First-principles data

[GGA-PBEsol] hexagonal GeSb2Te4 (R-3m, #166): volume = 29.5 Å³ per atom
[optB88-vdW] ZrSnS2Se2 (P2/m), +1.5% biaxial strain in the (100) plane: theoretical band gap = 0.00 eV
[GGA-PBEsol] AsSc3SeTe5, sheet (remark: doubtful): ionisation energy = 5.06 eV
[GGA-PBEsol] Sn2Si4CGe5 (P3m1, #156): DOS within ~0.4 eV of E_F = 0.158 states/eV per atom
[HSE06@PBE] α-LiAlO2 (R-3m), at 12 GPa: theoretical direct band gap = 8.940 eV
[MACE-MPA-0 (machine-learned potential)] Na2BiSbO6 (R3, #146) (remark: without LO-TO splitting): highest Γ-point phonon frequency = 585 cm^-1
[GGA-PBE] Lu2NiSi3 (Pnnm, #58): largest on-site spin moment = 0.000 μB
[GGA-PBE] SrAl2ZrO6 (P-3m1): mass density = 4.408 g/cm3, mean nearest-neighbour distance = 1.938 angstrom, a-axis lattice constant = 3.517 angstrom, cell parameter along the c axis = 11.56 angstrom, average Zr-site bond length (8 nearest neighbors) = 2.208 angstrom
[PET-MAD-S 1.6 (machine-learned potential)] TiPt3Si4 (Pm, #6): bulk modulus = 152 GPa
[GGA-PBEsol] L12 TiPt3 (Pm-3m, #221) (remark: doubtful): DOS within ~0.2 eV of E_F = 0.372 states/eV per atom, mean Fermi velocity ⟨v_F⟩ = 2.679 10⁵ m/s
[GGA-PBE] In2AlPSb2 (Cm, #8): theoretical band gap = 0.00 eV
[GFN1-xTB (tight binding)] Ga5AlN6 (R3), +0.5% uniaxial strain along [0001]: volume = 12.9 Å³ per atom
[PBE+D3] Cs2SeBr6 (Fm-3m, #225), +1.2% [111] uniaxial strain: theoretical band gap = 1.67 eV
[optB88-vdW] TiPBr, isolated sheet, uniaxial strain ε_yy = -1.5%, y in-plane and ⊥ shortest lattice vector: WF = 5.54 eV
[LDA] Zn3Bi2S2Cl8 (C2/m, #12): orientationally averaged effective hole mass (harmonic average) = 1.331 mₑ, G_VRH = 18.07 GPa, Young's modulus E in the Hill approximation = 48.62 GPa, VRH Poisson's ratio = 0.346
[PET-OMat-S (machine-learned potential)] tetragonal HfO2: elastic constant C44 = 12.72 GPa, VRH Poisson's ratio = 0.359; vs experiment: HfO2 (phase not stated): Poisson's ratio = 0.25 (bulk value)